SevenNet-l3i5+D3(BJ) (machine-learned potential) run on tetragonal MgSnO2 in P4mm finished: formation energy per atom = -1.80 eV/atom
PET-OMat-S (machine-learned potential) run on tetragonal TlAl2P3 in I-4m2 finished: formation energy per atom = -0.33 eV/atom
DFT (PBE) run on hexagonal Cs3HBr2 in P-6m2 finished: formation energy per atom = -1.26 eV/atom
DFT (PBEsol) run on V6AlSiC4 in P-6m2 (remark: doubtful: it includes the strain energy of another functional's geometry) finished: formation energy per atom = -0.60 eV/atom
PBE+U run on orthorhombic GdAuSi2 in Immm finished: formation energy per atom = -0.53 eV/atom
r²SCAN+D3(BJ) run on Bi2Sb2STe5, nanosheet (remark: doubtful: it includes the strain energy of another functional's geometry) finished: formation energy per atom = -0.15 eV/atom
DFT-LDA run on cubic Ga2PAs in F-43m (remark: doubtful: it includes the strain energy of another functional's geometry) finished: formation energy per atom = -0.34 eV/atom
DFT (PBEsol) run on trigonal CdZrCSe in P3m1 finished: formation energy per atom = 0.09 eV/atom
DFT-LDA run on monoclinic MgCd2HgTe4 in Cm (remark: doubtful: it includes the strain energy of another functional's geometry) finished: formation energy per atom = -0.39 eV/atom
DFT (PBEsol) run on LaBi2 in Cmce finished: formation energy per atom = -0.75 eV/atom
PET-OMat-S (machine-learned potential) run on rhombohedral HfNb2CrC4 in R3m finished: formation energy per atom = -0.44 eV/atom
PBE+D3(BJ) run on tetragonal CdCl2 in P-4m2 finished: formation energy per atom = -1.13 eV/atom; vs experiment: CdCl2 (C19, R-3m): formation enthalpy = -1.353 eV/atom (298.15 K)
PBE+D3(BJ) run on trigonal MoSSe in P-3m1 finished: formation energy per atom = -0.84 eV/atom
DFT (PBEsol) run on hexagonal SbNbSe4 in P-6m2 (remark: doubtful: it includes the strain energy of another functional's geometry) finished: formation energy per atom = -0.34 eV/atom
MACE-MPA-0 (machine-learned potential) run on tetragonal HfSi2Ge3 in I-4m2 (remark: doubtful: it relaxed to a cell whose proportions differ from the given one's by over 8%) finished: formation energy per atom = 0.22 eV/atom
DFT (PBE) run on tetragonal HfZrO4 in P-4m2 finished: formation energy per atom = -3.45 eV/atom
DFT (PBEsol) run on PbHfO3 in Pnma finished: formation energy per atom = -2.66 eV/atom
MACE-MPA-0 (machine-learned potential) run on PbSn in I-4m2 finished: formation energy per atom = 0.09 eV/atom
r²SCAN+rVV10 run on trigonal VSnS4 in P-3m1 (remark: doubtful: it includes the strain energy of another functional's geometry) finished: formation energy per atom = -0.77 eV/atom
SevenNet-0 (machine-learned potential) run on trigonal Hg6S5Se in P3m1 finished: formation energy per atom = -0.14 eV/atom
DFT (PBE) run on hexagonal SrCuN in P6_3/mmc finished: formation energy per atom = -0.06 eV/atom
DFT (r2SCAN) run on tetragonal Pb3Ti2SnO9 in P4/mmm finished: formation energy per atom = -2.23 eV/atom
MACE-MPA-0 (machine-learned potential) run on Mg2SnZrS2O4 in I4/m finished: formation energy per atom = -1.74 eV/atom
MACE-MPA-0 (machine-learned potential) run on trigonal BiVSe4 in P3m1 (remark: doubtful: it includes the strain energy of another functional's geometry) finished: formation energy per atom = -0.26 eV/atom
DFT-LDA run on HfZrN2 in P-6m2 (remark: doubtful: it includes the strain energy of another functional's geometry) finished: formation energy per atom = -2.16 eV/atom
DFT (PBEsol) run on MoReTe4, nanosheet finished: formation energy per atom = -0.06 eV/atom
PET-OMAD-S (machine-learned potential) run on tetragonal Hf2Si2PCl in P4mm finished: formation energy per atom = -0.93 eV/atom
MACE-MPA-0 (machine-learned potential) run on hexagonal TaMoN2 in P6_3/mmc finished: formation energy per atom = -0.69 eV/atom
DFT (PBEsol) run on tetragonal ZrTi2MoN4 in P4/mmm finished: formation energy per atom = -1.50 eV/atom
r²SCAN+rVV10 run on hexagonal Ta2NbN3 in P-6 (remark: doubtful: it includes the strain energy of another functional's geometry) finished: formation energy per atom = -1.39 eV/atom
DFT (PBE) run on cubic Dy6Fe6As12P5 in I-43m finished: formation energy per atom = -0.47 eV/atom
SevenNet-l3i5 (machine-learned potential) run on tetragonal Pb2SnTiO6 in P4/mmm finished: formation energy per atom = -1.82 eV/atom